Simulation summary

Q: What does rev-vdW-DF2 give for Mo(cyclo[CCHCHCHCH]) adsorbed on Si-terminated hexagonal MoSi2(10-11)?
A: The minimum adsorbate–surface Mo–Si distance is 2.46 angstrom, the shortest Mo-Mo bond length at the adsorbate/surface interface is 2.86 angstrom, the minimum adsorbate–surface C–Si distance is 1.87 angstrom, the longest intra-adsorbate Mo-C bond length is 2.37 angstrom and the longest C-C bond length in the adsorbate is 1.46 angstrom.